Calculated properties

(11-20)-oriented BaThSb2 surface (space group #166), thickness t = 6.9 Å
functional: r²SCAN
surface energy: 0.9 J/m2